First-principles data

Calculations on WMoSi4 (Cmmm) with PET-OMAD-S (machine-learned potential) yield a lowest optical phonon frequency at Γ (imaginary shown as negative) of 182.1 cm⁻¹. With DFT-PBE, we obtain for orthorhombic Ag₂GeO₃(1 0 0) (Pmmn, no. 59) (film 7.6 angstroms in thickness) (remark: doubtful: it includes the strain energy of another functional's geometry) an E_surf of 0.57 J m⁻². With DFT-r2SCAN, we obtain for cubic ZnAgMg₂(1 1 0) (Fm3̄m, no. 225) (film 7.0 angstroms in thickness) an electronic DOS in a window of about ±0.2 eV centered on the Fermi energy of 0.380 states/eV per atom. With revPBE, we obtain for hexagonal RuMo(112̄0) (P6̄m2, no. 187) (film 9.6 angstroms in thickness) (remark: doubtful: it includes the strain energy of another functional's geometry) an E_surf of 2.45 J m⁻².